DFT results

elpasolite Rb₂NaAlF₆ by AFQMC on cohesion (with the RPA's size correction) => AFQMC cohesive energy 4.63 eV atom⁻¹, fraction of the cohesive energy due to electron correlation 26 %
BaSi₆N₈ (space group Imm2, no. 44) by AFQMC on cohesion (with the RPA's size correction) => AFQMC cohesive energy 5.936 eV atom⁻¹, fraction of the cohesive energy due to electron correlation 37 %
BaSrNBr (space group R3m) by AFQMC on cohesion (with the RPA's size correction) => AFQMC cohesive energy 3.889 eV atom⁻¹, fraction of the cohesive energy due to electron correlation 43 %
ordered Mg₀.₅Zn₀.₅Se (space group I4̄2d, no. 122) by AFQMC on cohesion (with the RPA's size correction) => AFQMC cohesive energy 3.216 eV atom⁻¹, fraction of the cohesive energy due to electron correlation 33 %
BaZnOS (space group Cmcm, no. 63) by AFQMC on cohesion (with the RPA's size correction) => AFQMC cohesive energy 4.328 eV atom⁻¹, fraction of the cohesive energy due to electron correlation 37 %
LiBeAs (space group P4/nmm, no. 129) by AFQMC on cohesion (with the RPA's size correction) => AFQMC cohesive energy 3.29 eV atom⁻¹, fraction of the cohesive energy due to electron correlation 39 %
tetragonal CaWO₄ by AFQMC on cohesion (with the RPA's size correction) => AFQMC cohesive energy 6.42 eV atom⁻¹, fraction of the cohesive energy due to electron correlation 43 %
chalcopyrite-type LiPN₂ by AFQMC on cohesion (with the RPA's size correction) => AFQMC cohesive energy 4.64 eV atom⁻¹, fraction of the cohesive energy due to electron correlation 45 %